EAM (force field) gives PdPtAg$_{10}$ intermetallic [C2/m] a G$_{Hill}$ of 36.06 GPa, an E$_{VRH}$ of 97.40 GPa, a max. Γ phonon freq. (computed cell) of 190.6 1/cm, a mixing enthalpy with respect to Cmmm PdAg$_5$ and Cmmm PtAg$_5$ of 3.984 meV per atom, an isotropic Poisson ratio (VRH) of 0.351 and a v$_L$ (polycrystal) of 3.674 km/s.
GFN1-xTB (tight binding) predicts that Ga$_2$Al$_3$P$_4$As [Imm2] has a G$_{Hill}$ of 35.81 GPa, an E$_{VRH}$ of 91.37 GPa, an isotropic Poisson ratio (VRH) of 0.276, a hardness (Vickers, empirical estimate) of 5.407 GPa, a v$_L$ (polycrystal) of 6.024 km/s and a shear sound speed (polycrystalline) of 3.352 km/s.
r2SCAN predicts that ordered Mo$_{0.75}$W$_{0.25}$O$_3$ [P1] has a G$_{Hill}$ of 40.26 GPa, an E$_{VRH}$ of 89.92 GPa, a max. Γ phonon freq. (computed cell) of 1038 1/cm, a mixing enthalpy with respect to P21/c WO$_3$ and P21/c MoO$_3$ of 2.807 meV per atom, an isotropic Poisson ratio (VRH) of 0.117 and a v$_L$ (polycrystal) of 4.218 km/s.
r2SCAN gives SnCdHgZnS$_4$ [Pm] a G$_{Hill}$ of 7.01 GPa, an E$_{VRH}$ of 18.90 GPa, an isotropic Poisson ratio (VRH) of 0.349, a v$_L$ (polycrystal) of 2.483 km/s and a shear sound speed (polycrystalline) of 1.197 km/s.
PBEsol predicts that monoclinic wolframite ScNbO$_4$ has a G$_{Hill}$ of 65.36 GPa, an E$_{VRH}$ of 174.3 GPa, an isotropic Poisson ratio (VRH) of 0.333, a v$_L$ (polycrystal) of 7.346 km/s and a shear sound speed (polycrystalline) of 3.673 km/s.
MACE-MPA-0 (machine-learned potential) gives Sr$_2$Ag$_4$Ga$_2$SnSi [C2] a G$_{Hill}$ of 11.27 GPa, an E$_{VRH}$ of 31.43 GPa, a max. Γ phonon freq. (computed cell) of 220.8 1/cm, an isotropic Poisson ratio (VRH) of 0.394, a v$_L$ (polycrystal) of 3.161 km/s and a shear sound speed (polycrystalline) of 1.323 km/s.
PBEsol gives the calcium tantalum nitride Ca$_3$TaN$_3$ [Cmcm] a G$_{Hill}$ of 47.28 GPa, an E$_{VRH}$ of 120.0 GPa, an isotropic Poisson ratio (VRH) of 0.269, a v$_L$ (polycrystal) of 5.540 km/s and a shear sound speed (polycrystalline) of 3.114 km/s.
SevenNet-0 (machine-learned potential) predicts that Mg6HfZr2In3 [C2/m] has a G$_{Hill}$ of 18.83 GPa, an E$_{VRH}$ of 51.65 GPa, a max. Γ phonon freq. (computed cell) of 230.8 1/cm, a mixing enthalpy with respect to P4/mmm Mg$_2$HfIn and P4/mmm Mg$_2$ZrIn of 0.074 meV per atom, an isotropic Poisson ratio (VRH) of 0.372 and a v$_L$ (polycrystal) of 4.120 km/s.
SevenNet-0 (machine-learned potential) gives KTiF$_2$BrCl [I4/mmm] a G$_{Hill}$ of 17.73 GPa, an E$_{VRH}$ of 46.39 GPa, a max. Γ phonon freq. (computed cell) of 407.9 1/cm, a mixing enthalpy with respect to P4/mmm KTiF$_2$Cl$_2$ and P4/mmm KTiF$_2$Br$_2$ of 1.178 meV per atom, an isotropic Poisson ratio (VRH) of 0.308 and a v$_L$ (polycrystal) of 4.667 km/s.
PET-MAD-S 1.6 (machine-learned potential) gives Ga2Al2P3Sb [Amm2] a G$_{Hill}$ of 39.65 GPa, an E$_{VRH}$ of 99.84 GPa, an isotropic Poisson ratio (VRH) of 0.259, a hardness (Vickers, empirical estimate) of 5.987 GPa, a v$_L$ (polycrystal) of 5.683 km/s and a shear sound speed (polycrystalline) of 3.241 km/s.
MACE-MPA-0 (machine-learned potential) predicts that CoAuSn$_2$ intermetallic [P$\bar{3}$m1] has a G$_{Hill}$ of 39.01 GPa, an E$_{VRH}$ of 103.3 GPa, an elastic stiffness coefficient c$_{11}$ of 144.8 GPa, an elastic stiffness coefficient c$_{12}$ of 75.09 GPa, an elastic stiffness coefficient c$_{13}$ of 63.76 GPa and an elastic stiffness coefficient c$_{33}$ of 189.8 GPa.
PET-MAD-S 1.6 (machine-learned potential) predicts that FrCsAgGaF$_6$ [F$\bar{4}$3m] has a G$_{Hill}$ of 16.78 GPa, an E$_{VRH}$ of 45.08 GPa, a max. Γ phonon freq. (computed cell) of 487.9 1/cm, a mixing enthalpy with respect to Fm$\bar{3}$m Fr$_2$AgGaF$_6$ and Fm$\bar{3}$m Cs$_2$AgGaF$_6$ of -9.580 meV per atom, an isotropic Poisson ratio (VRH) of 0.344 and a v$_L$ (polycrystal) of 3.390 km/s.
SevenNet-0 (machine-learned potential) predicts that FeNi2Te4 [C2/m] has a G$_{Hill}$ of 18.49 GPa, an E$_{VRH}$ of 51.19 GPa, an isotropic Poisson ratio (VRH) of 0.384, a v$_L$ (polycrystal) of 3.495 km/s, a shear sound speed (polycrystalline) of 1.517 km/s and a Θ$_D$ (elastic) of 187.4 K.
HISS gives BaAlGaTe4 [P-42m] a G$_{Hill}$ of 14.39 GPa, an E$_{VRH}$ of 35.99 GPa, a max. Γ phonon freq. (computed cell) of 345.4 1/cm, a mixing enthalpy with respect to P4/nbm BaAl$_2$Te$_4$ and P4/nbm BaGa$_2$Te$_4$ of 0.970 meV per atom, an isotropic Poisson ratio (VRH) of 0.251 and a v$_L$ (polycrystal) of 2.945 km/s.
EAM (force field) gives Zr$_8$Co$_2$NiPd intermetallic [P422] a G$_{Hill}$ of 28.97 GPa, an E$_{VRH}$ of 80.77 GPa, a max. Γ phonon freq. (computed cell) of 259.1 1/cm, a mixing enthalpy with respect to I422 Zr$_4$CoNi and I422 Zr$_4$CoPd of -2.916 meV per atom, an isotropic Poisson ratio (VRH) of 0.394 and a v$_L$ (polycrystal) of 4.728 km/s.
PBEsol gives the indium gallium arsenide In$_5$GaAs$_6$ [P31m] a G$_{Hill}$ of 27.32 GPa, an E$_{VRH}$ of 70.72 GPa, a max. Γ phonon freq. (computed cell) of 240.0 1/cm, a mixing enthalpy with respect to P63mc InAs and P63mc GaAs of 4.956 meV per atom, an isotropic Poisson ratio (VRH) of 0.294 and a hardness (Vickers, empirical estimate) of 4.125 GPa.
PET-OMAD-S (machine-learned potential) predicts that the potassium sodium selenide KNaSe [F$\bar{4}$3m] has a G$_{Hill}$ of 6.87 GPa, an E$_{VRH}$ of 18.51 GPa, a max. Γ phonon freq. (computed cell) of 176.7 1/cm, a mixing enthalpy with respect to Fm$\bar{3}$m Na$_2$Se and Fm$\bar{3}$m K$_2$Se of 43.04 meV per atom, an isotropic Poisson ratio (VRH) of 0.347 and a v$_L$ (polycrystal) of 3.453 km/s.
SevenNet-l3i5 (machine-learned potential) predicts that Ta$_4$V$_3$ intermetallic [P6/mmm] has a G$_{Hill}$ of 36.44 GPa, an E$_{VRH}$ of 102.4 GPa, an elastic stiffness coefficient c$_{11}$ of 254.0 GPa, an elastic stiffness coefficient c$_{12}$ of 192.7 GPa, an elastic stiffness coefficient c$_{13}$ of 148.8 GPa and an elastic stiffness coefficient c$_{33}$ of 188.0 GPa.
PBEsol gives MgHg2Zn3Se6 [P3m1] a G$_{Hill}$ of 18.83 GPa, an E$_{VRH}$ of 50.73 GPa, an elastic stiffness coefficient c$_{11}$ of 79.49 GPa, an elastic stiffness coefficient c$_{12}$ of 43.72 GPa and an elastic stiffness coefficient c$_{13}$ of 37.83 GPa.
PBEsol gives SnGe2O6 [P-31m] a G$_{Hill}$ of 115.1 GPa, an E$_{VRH}$ of 292.6 GPa, an elastic stiffness coefficient c$_{11}$ of 388.4 GPa, an elastic stiffness coefficient c$_{12}$ of 157.6 GPa and an elastic stiffness coefficient c$_{13}$ of 136.1 GPa.
PET-MAD-S 1.6 (machine-learned potential) gives AuMg₂N [R3m, no. 160] a G$_{Hill}$ of 45.68 GPa, an E$_{VRH}$ of 117.0 GPa, an elastic stiffness coefficient c$_{11}$ of 178.4 GPa, an elastic stiffness coefficient c$_{12}$ of 54.89 GPa, an elastic stiffness coefficient c$_{13}$ of 54.97 GPa and an elastic stiffness coefficient c$_{33}$ of 124.2 GPa.
PET-OMat-S (machine-learned potential) predicts that MgScIrSn intermetallic [F$\bar{4}$3m] has a G$_{Hill}$ of 38.02 GPa, an E$_{VRH}$ of 102.8 GPa, an elastic stiffness coefficient c$_{11}$ of 129.2 GPa, an elastic stiffness coefficient c$_{12}$ of 109.2 GPa, an elastic stiffness coefficient c$_{44}$ of 84.73 GPa and an isotropic Poisson ratio (VRH) of 0.352.
PET-OMat-S (machine-learned potential) predicts that Hg$_2$GeSiAs$_4$ [I$\bar{4}$] has a G$_{Hill}$ of 26.18 GPa, an E$_{VRH}$ of 67.60 GPa, an elastic stiffness coefficient c$_{11}$ of 79.68 GPa, an elastic stiffness coefficient c$_{12}$ of 41.74 GPa, an elastic stiffness coefficient c$_{13}$ of 42.50 GPa and an elastic stiffness coefficient c$_{33}$ of 72.31 GPa.
PET-OMAD-S (machine-learned potential) gives W2Ti2Si3Ge [Pm] a G$_{Hill}$ of 68.77 GPa, an E$_{VRH}$ of 181.6 GPa, an isotropic Poisson ratio (VRH) of 0.320, a v$_L$ (polycrystal) of 5.476 km/s, a shear sound speed (polycrystalline) of 2.817 km/s and a Θ$_D$ (elastic) of 382.0 K.
EAM (force field) predicts that WTa$_2$Al intermetallic [P4$_2$/mmc] (remark: doubtful: the cell is unstable against strain in DFT) has a G$_{Hill}$ of 71.13 GPa, an E$_{VRH}$ of 189.8 GPa, an elastic stiffness coefficient c$_{11}$ of 355.1 GPa, an elastic stiffness coefficient c$_{12}$ of 125.3 GPa, an elastic stiffness coefficient c$_{13}$ of 115.2 GPa and an elastic stiffness coefficient c$_{33}$ of 300.6 GPa.
PET-OMAD-S (machine-learned potential) gives Y2Sc2CSn2 [I4/mmm] a G$_{Hill}$ of 49.60 GPa, an E$_{VRH}$ of 121.6 GPa, an elastic stiffness coefficient c$_{11}$ of 164.5 GPa, an elastic stiffness coefficient c$_{12}$ of 42.86 GPa, an elastic stiffness coefficient c$_{13}$ of 25.44 GPa and an elastic stiffness coefficient c$_{33}$ of 150.6 GPa.
PET-MAD-S 1.6 (machine-learned potential) predicts that the barium calcium tin sulfide Ba$_2$CaSnS$_4$ [P2/m] has a G$_{Hill}$ of 29.89 GPa, an E$_{VRH}$ of 74.59 GPa, a max. Γ phonon freq. (computed cell) of 243.8 1/cm, an isotropic Poisson ratio (VRH) of 0.248, a v$_L$ (polycrystal) of 4.653 km/s and a shear sound speed (polycrystalline) of 2.695 km/s.
MACE-MPA-0 (machine-learned potential) gives the lithium indium gallium telluride Li$_2$InGaTe$_4$ [I$\bar{4}$] a G$_{Hill}$ of 12.05 GPa, an E$_{VRH}$ of 31.24 GPa, an elastic stiffness coefficient c$_{11}$ of 34.01 GPa, an elastic stiffness coefficient c$_{12}$ of 18.68 GPa, an elastic stiffness coefficient c$_{13}$ of 22.17 GPa and an elastic stiffness coefficient c$_{33}$ of 38.05 GPa.
GFN1-xTB (tight binding) gives Al4PAs3 [Amm2] a G$_{Hill}$ of 30.39 GPa, an E$_{VRH}$ of 79.42 GPa, an isotropic Poisson ratio (VRH) of 0.307, a hardness (Vickers, empirical estimate) of 4.589 GPa, a v$_L$ (polycrystal) of 5.577 km/s and a shear sound speed (polycrystalline) of 2.945 km/s.
PBEsol predicts that GeSSe [Cc] has a G$_{Hill}$ of 12.48 GPa, an E$_{VRH}$ of 30.84 GPa, an isotropic Poisson ratio (VRH) of 0.236, a v$_L$ (polycrystal) of 2.995 km/s and a shear sound speed (polycrystalline) of 1.761 km/s.
PBEsol gives Sn$_2$PbZnSeTe$_3$ [Amm2] a G$_{Hill}$ of 18.59 GPa, an E$_{VRH}$ of 47.06 GPa, a max. Γ phonon freq. (computed cell) of 153.4 1/cm, a mixing enthalpy with respect to Amm2 Pb$_3$ZnSeTe$_3$ and Amm2 Sn$_3$ZnSeTe$_3$ of -3.430 meV per atom, an isotropic Poisson ratio (VRH) of 0.266 and a v$_L$ (polycrystal) of 2.922 km/s.
PBEsol predicts that CdGaSbS [R3m] has a G$_{Hill}$ of 24.78 GPa, an E$_{VRH}$ of 64.75 GPa, an elastic stiffness coefficient c$_{11}$ of 95.48 GPa, an elastic stiffness coefficient c$_{12}$ of 37.66 GPa, an elastic stiffness coefficient c$_{13}$ of 32.73 GPa and an elastic stiffness coefficient c$_{33}$ of 105.5 GPa.